At the r2SCAN level, Mg4Ir2InSi [P-6m2] shows a states at the Fermi level of 0.59 per eV per atom. At the r2SCAN level, SrIr$_{4}$Si$_{3}$ [P4/mmm] shows a states at the Fermi level of 0.35 per eV per atom. At the r2SCAN level, CaBiRh2O6 [R3] shows a states at the Fermi level of 0.42 per eV per atom. According to r2SCAN, CrMn$_{2}$Ru$_{3}$ [C2/c] has a states at the Fermi level of 1.01 per eV per atom. According to r2SCAN, La6Pt4Sn [Cmcm] has a states at the Fermi level of 0.59 per eV per atom. According to r²SCAN+rVV10, NiRu$_{3}$Sb$_{12}$ [R$\bar{3}$] has a states at the Fermi level of 0.64 per eV per atom. At the r2SCAN level, Ta$_{4}$Nb$_{3}$Co$_{6}$ [R$\bar{3}$m] shows a states at the Fermi level of 0.88 per eV per atom. At the r2SCAN level, LaMgZn$_{5}$ [Pnma] shows a states at the Fermi level of 0.41 per eV per atom.